We ran r2SCAN+rVV10 on OsO4 (space group C2/c) and found that its shortest Os–O bond length is 1.70 Å.
When Ba2Ni2US5 (space group C2/m) is calculated with r²SCAN, the shortest Ni–S bond length is 2.27 Å, the shortest U–S bond length is 2.66 Å and the shortest Ba–S bond length is 3.08 Å.
We ran r²SCAN on BaPt2Zn4 (space group P42/mnm) and found that its shortest Pt–Zn bond length is 2.61 Å and its shortest Ba–Pt bond length is 3.08 Å.
When KNaO₄Se (space group I4̄) is calculated with r²SCAN, the shortest Se–O bond length is 1.65 Å, the shortest Na–O bond length is 2.27 Å and the shortest K–O bond length is 2.71 Å.
When Ag₃F₇Zn (space group Cm) is calculated with r²SCAN, the shortest Zn–F bond length is 1.99 Å and the shortest Ag–F bond length is 2.08 Å.
We ran r²SCAN on Ba2IrZn3Sn4 (space group P-4m2) and found that its shortest Ir–Sn bond length is 2.70 Å, its shortest Zn–Sn bond length is 2.70 Å and its shortest Ba–Ir bond length is 3.58 Å.
When CoNi₂W (space group I4̄m2) is calculated with r²SCAN, the shortest Co–Ni bond length is 2.54 Å, the shortest W–Co bond length is 2.54 Å and the shortest W–Ni bond length is 2.54 Å.
When Ag₂F₆K₃ (space group I4/mmm) is calculated with r²SCAN, the shortest Ag–F bond length is 2.17 Å and the shortest K–F bond length is 2.50 Å.
We ran r²SCAN on Sn₂Zn (space group Fm3̄m) and found that its shortest Zn–Sn bond length is 2.90 Å.
We ran r²SCAN on S₂Se₃TeY₆ (space group C2/m) and found that its shortest Y–S bond length is 2.74 Å, its shortest Y–Se bond length is 2.79 Å and its shortest Y–Te bond length is 3.00 Å.
When AuMgPtSc (space group F4̄3m) is calculated with r²SCAN, the shortest Mg–Pt bond length is 2.83 Å, the shortest Sc–Au bond length is 2.83 Å and the shortest Sc–Pt bond length is 2.83 Å.
We ran r²SCAN on CoSi₂Sm (space group Cmcm) and found that its shortest Co–Si bond length is 2.23 Å and its shortest Sm–Si bond length is 3.05 Å.
When Cu₂InMg₂ (space group P4/mbm) is calculated with r²SCAN, the closest Cu–Cu contact distance is 2.52 Å, the shortest Mg–Cu bond length is 2.70 Å and the shortest Cu–In bond length is 2.75 Å.
When La₅ScY₆ (space group C2/m) is calculated with r²SCAN, the shortest La–Sc bond length is 3.55 Å, the closest Y–Y contact distance is 3.58 Å, the shortest La–Y bond length is 3.59 Å and the closest La–La contact distance is 3.63 Å.
When SrAu10In2 (space group Fmmm) is calculated with r²SCAN, the closest Au–Au contact distance is 2.76 Å, the shortest Au–In bond length is 2.84 Å and the shortest Sr–Au bond length is 3.23 Å.
We ran r²SCAN on MnNi₃ (space group Pmmn) and found that its closest Ni–Ni contact distance is 2.46 Å and its shortest Mn–Ni bond length is 2.51 Å.
When La3SnN2 (space group Pmmn) is calculated with r2SCAN+rVV10, the shortest La–N bond length is 2.36 Å and the shortest La–Sn bond length is 3.35 Å.
We ran r2SCAN+rVV10 on GeRb₂Se₂Te (space group C2/m) and found that its shortest Ge–Se bond length is 2.30 Å, its shortest Ge–Te bond length is 2.53 Å and its shortest Rb–Se bond length is 3.35 Å.
We ran r²SCAN on CaAu6Zn4 (space group P-6m2) and found that its shortest Au–Zn bond length is 2.55 Å and its shortest Ca–Au bond length is 3.23 Å.
When Ca₃N₆UZr₂ (space group C2/m) is calculated with r²SCAN, the shortest U–N bond length is 2.28 Å, the shortest Zr–N bond length is 2.28 Å and the shortest Ca–N bond length is 2.51 Å.
When AlAuY₂ (space group P4/mmm) is calculated with r²SCAN, the shortest Y–Al bond length is 3.13 Å and the shortest Y–Au bond length is 3.13 Å.
We ran r2SCAN+U on MnAu2F8 (space group P21/c) and found that its shortest Au–F bond length is 1.91 Å and its shortest Mn–F bond length is 2.08 Å.
When Mg3NiAu4 (space group P4/mmm) is calculated with r²SCAN, the shortest Ni–Au bond length is 2.68 Å and the shortest Mg–Au bond length is 2.77 Å.
We ran r²SCAN on Nd₂Ni₁₂P₇ (space group P6̄) and found that its shortest Ni–P bond length is 2.13 Å and its shortest Nd–P bond length is 2.91 Å.